NaCu3O2 [Ibam]; r2SCAN+U; computed min. direct gap: 1.38 eV